Calculated properties

1. monoclinic ZrO<sub>2</sub> [P2<sub>1</sub>/c], hydrogen–hydrogen defect pair (H<sub>i</sub>–H<sub>i</sub>), charge 0, C1 symmetry, atom: one of the defect's two H, with 1 H and 1 Zr as neighbours: DFT (r2SCAN) on-site force constant (stiffest axis, with all other atoms held) 35.5 eV/Å², on-site force constant (middle axis, with all other atoms held) 3.92 eV/Å², on-site force constant (softest axis, with all other atoms held) 0.76 eV/Å², harmonic zero-point energy with H less that with D 71 meV
2. a-In–Ga–Zn–O with cation ratio In:Ga:Zn = 4:2:3, In atom (with a share of the trapped electrons; neighbours O at 2.15, 2.19 and 2.35 Å; H at 2.09 Å; nearest metal In at 2.75 Å; 1.44 Å from the defect) at an O vacancy holding one H (charge -1; as H on metal; the missing O was bonded to 3 In; nearest metals In at 1.4 Å, In at 2.1 Å, In at 2.3 Å, Zn at 2.9 Å and Zn at 3.3 Å): HSE06 on r²SCAN geometries (remark: such values missed their lab check, which had only other elements; a learned potential made the glass; it may ionize in a larger cell; metals trap two of the electrons, and in HSE06 such forms are almost never as stable as charge +1) quadrupole coupling C_Q of ¹¹⁵In 196 MHz, field-gradient asymmetry η 0.63
3. oxygen interstitial in an platinum(111)/amorphous SiO<sub>2</sub>/platinum(111) stack, embedded 3.9 Å in the electrode at interface 1, 9.9×10¹³ cm⁻²: DFT (PBEsol) (remark: one site in one model) Bader charge of the O atom -0.76 e
4. amorphous Al<sub>2</sub>O<sub>3</sub> with 7.2 OH per 100 Å² of surface, reaction C2H2N3* + H2 → triazole + H* at a full inhibitor layer of 1,2,4-triazole (bound by triazole + OH* → C2H2N3* + H2O; 2.7 per nm²), slab cell with a surface area of 1.11 nm²: r²SCAN+rVV10 (remark: one patch of a glass that a learned potential made; the slab has a lower form) H-N distance at the transition state (a bond that the reaction forms) 1.20 Å, H-Al distance at the transition state (a bond that the reaction forms) 1.77 Å, H-H distance at the transition state (a bond that the reaction breaks) 1.19 Å, N-Al distance at the transition state (a bond that the reaction breaks, shorter of two) 1.99 Å, N-Al distance at the transition state (a bond that the reaction breaks, longer of two) 2.61 Å, lower bound on the transition state's imaginary frequency 860 cm-1